Calculated properties

MoC [P$\bar{6}$m2], magnesium impurity atoms dissolved, element-rich limits at μ$_i$ = μ$_i$(pure element) or where a vacancy formation energy reaches zero, other compounds neglected; RPBE on r2SCAN geometries (remark: not checked against measurements); Mo-rich equilibrium activation enthalpy of interstitial diffusion, with its most stable site as the zero of energy 5.93 eV; C-rich equilibrium activation enthalpy of interstitial diffusion, with its most stable site as the zero of energy 6.29 eV
reaction Ru(cyclo[CH2CHCHCHCHCH])* → Ru* + cyclo[CH2CHCHCHCHCH]* on Ru/Si-terminated CsCl-type RuSi(110) precovered with 14.4 Si per nm², 0.97 nm² surface supercell; harmonic transition-state theory on rev-vdW-DF2 (remark: this method missed its lab check on clean surfaces' barriers; only an estimate, as no saddle converged); log10 k$_{fwd}$ (s⁻¹) at 200 °C -10.9; log10 k$_{fwd}$ (s⁻¹) at 300 °C -6.5; log10 k$_{fwd}$ (s⁻¹) at 400 °C -3.4; common logarithm of the rate constant of the back reaction in s⁻¹ per site, at 300 °C and unit coverages -5.7
amorphous Ga2O3, O atom (neighbours Ga at 1.77 Å (which has 4 O), Ga at 1.83 Å (4 O), Ga at 2.19 Å (6 O); 3.29 Å from the defect) at an O vacancy holding one H (charge +1; as H on metal; the missing O was bonded to 3 Ga; nearest metals Ga at 1.7 Å, Ga at 1.9 Å, Ga at 2.8 Å, Ga at 2.9 Å and Ga at 3.2 Å); LAK ΔSCF on r2SCAN geometries (remark: not checked against measurements; a learned potential made the glass; without the cell's charged background, about 0.2 eV higher per unit of positive charge); O 1s XPS binding energy shift vs. the mean over O atoms in the defect-free film 0.20 eV
ordered Hf$_{0.5}$Zr$_{0.5}$O$_2$ [Pc], Ti$_{Hf}$–La$_{Zr}$ complex, chemically ordered alloy, most stable configuration at every charge state; DFT-r2SCAN (remark: not checked against measurements); relaxation volume in charge state -1 with the Fermi level at the valence band maximum 10.0 Å^3; ΔV$_{rel}$ (q = -1, E$_F$ = E$_C$) 7.9 Å^3; ∂E^f/∂ε$_{biax}$, (001) plane, tensile ε > 0, q = -1, E$_F$ = VBM -175 meV/%; first derivative of the defect formation energy with respect to tensile strain, [100] uniaxial stress, q = -1, Fermi level pinned at the top of the valence band -28 meV/%
hydroxylated wurtzite ZnO(0001) (5.6 bridging OH/nm²), surface O atom (bonded to Zn, and to In of the adsorbate; 0.7 Å above the adsorbate-free surface's top heavy atom) beside the adsorbed product of the step O-H* + In(NMe2)3 → O-In(NMe2)2* + HNMe2, surface coverage 0.92 nm⁻²; r2SCAN on r2SCAN+rVV10 geometries (remark: the slab has an unscreened polarization field; the product may have lower forms); Bader effective charge of oxygen in the ground state -1.23 e; Bader charge of O with the core hole (hole charge included) -0.75 e
rock salt AlN with Ti on 8.33% of the cation sites and C on 8.33% of the anion sites, stress-free, one quasi-random Al44Ti4C4N44 cell; HSE06 on r2SCAN+rVV10 geometries (remark: the same calculation in r2SCAN+rVV10 missed its lab check); energy difference from the wurtzite phase, E − E$_{wurtzite}$ 243.0 meV per formula unit
hydrogenated amorphous silicon carbide (a-SiC:H, 42 at.% H, Si$_{40}$C$_{44}$H$_{60}$ cell), reaction Si-H + H2S → Si-SH + H2 of one molecule with one Si-H bond, at one 1.5 Å bond picked for a low transition state, with the attacked Si bonded to 1 H and 3 C, and the leaving H to 1 Si, in the product; r2SCAN+rVV10 (remark: the glass is a bond-switching model); Si···S separation of the attacked centre and the guest molecule's S 2.16 Å
non-crystalline Al$_2$O$_3$ layer over a non-crystalline In$_3$GaZn$_2$O$_8$ underlayer, Zn atom (bonded to 4 O at 1.87 to 2.01 Å; 2.2 Å from the defect's centre; 2.6 Å into the amorphous In3GaZn2O8 from the interface) at an O vacancy (charge +2; 1.1 Å into the amorphous In3GaZn2O8 from the interface) in a stack; HSE06 ΔSCF (remark: atoms' shifts narrowly missed their lab check; one small model of the interface; includes a wider rearrangement of the stack); Zn 2p binding energy shift relative to the average inside the defect-free amorphous In$_3$GaZn$_2$O$_8$ 0.79 eV
zincblende GaP, Zn$_{Ga}$–N$_{P}$ complex, charge -1, atom: N with 3 Ga at 2.01 Å and 1 Zn at 2.13 Å, part of the defect; r2SCAN ΔSCF (remark: such values missed their lab check; one k-point can split like atoms by about 0.3 eV); N 1s core-level binding energy shift relative to substitutional N on the P site in charge state 0 -0.64 eV; initial-state component of the N 1s XPS chemical shift, referenced to nitrogen substituting for phosphorus in the 0 charge state -0.68 eV; final-state component of the N 1s CLS (vs. N_P with q = 0) 0.04 eV
o-phase Hf$_{0.5}$Zr$_{0.5}$O$_2$ MIM stack with TiN(111) as both electrodes, Zr atom (bonded to 4 O at 2.20 to 2.29 Å and 1 N at 2.27 Å; bonded to the added N; 2.4 Å into the orthorhombic Hf0.5Zr0.5O2 from the electrode's outer plane that the polarization points towards) at interstitial N (1.4 Å outside the electrode's outer plane that the polarization points towards) in a stack; PBEsol ΔSCF on r2SCAN geometries (remark: atoms' shifts narrowly missed their lab check; one small model of the interface; the stack's own moments are left out; without the defect, a final state screened by an electron from the metal, up to 1 eV under the poorly screened one; a final state screened by an electron from the metal, up to 1 eV under the poorly screened one); XPS binding-energy shift of Zr 3d from the same atom's defect-free value 0.33 eV; initial-state component of the Zr 3d CLS vs. the same atom in the defect-free cell 0.23 eV; Zr 3d ΔBE, final-state part (with defect minus without, same atom) 0.10 eV
the reactant complex of the gas-phase abstraction V(N(CH3)2)4 + H → V(CH3NCH2)(N(CH3)2)3 + H2, triplet; ωB97M-V//ωB97X-D3(BJ) (remark: not checked against measurements); ΔH(298 K) relative to separated reactants 1.1 kJ/mol
Si(100)-(2×1), with one F on each dimer atom, etch step (*Ge)(*Si)(*SiF)SiF + F(g) → (*Ge)(*SiF)SiF2 + *Si• (F• breaking the Si-Si back bond; Ge in place of one of the site's Si neighbours), 1.18 nm² cell; HSE06-D3(BJ)//r2SCAN+rVV10 (remark: its k-points omit Γ, so the gap may be too wide); calculated band gap of the thin slab before the reaction step, including surface states 1.88 eV; position of the slab's highest filled level prior to reaction, with the vacuum level set to zero -7.10 eV; E$_{LUMO}$ − E$_{vac}$ of the slab before reaction -5.21 eV; calculated band gap E$_g$ of the thin slab after reaction (surface states included, any gas-phase product removed) 1.03 eV; top of the slab's occupied states relative to vacuum at the end of the step, with any evolved gas removed -6.72 eV; lowest unoccupied orbital energy ε$_{LUMO}$ of the slab relative to E$_{vac}$ (post-step, any volatile product removed) -5.69 eV